Calculations on RhAgP2O8 (space group P-1) with HISS yield a largest on-site spin moment of 0.660 Bohr magnetons.
Calculations on H4MnO2Cl2 (space group C2/m) with LDA (remark: not the ground state) yield a largest on-site spin moment of 4.788 Bohr magnetons.
Calculations on a sheet of orthorhombic Co₂Te₂ClBr (space group #25) (1-layer) with HISS yield a largest on-site spin moment of 0.980 Bohr magnetons.
With GGA-PBEsol, we obtain for the (1 1 0) face of tetragonal MoGeO₄ (space group #109) (4.5 Å slab) a largest on-site spin moment of 0.000 Bohr magnetons.
With HSE06, we obtain for the (001) surface of Co5Pd2 (space group C2/m) (15.1 Å film) (remark: doubtful: the cells may be in different spin or electronic states, so their differences needn't come from the stated change) a largest on-site spin moment of 2.306 Bohr magnetons.
Calculations on Mg3VO4 (space group Pm-3m) with r2SCAN-L yield a largest on-site spin moment of 2.513 Bohr magnetons.
Calculations on cubic Ni₂GeO₄ (space group #227) with N12 yield a largest on-site spin moment of 1.509 Bohr magnetons. Experimentally, it has an ordered moment of 2.2 μB (cubic, for Ni, 4.2 K).
Calculations on Hf4ZrCo5 (space group P4/mmm) with HISS yield a largest on-site spin moment of 1.728 Bohr magnetons.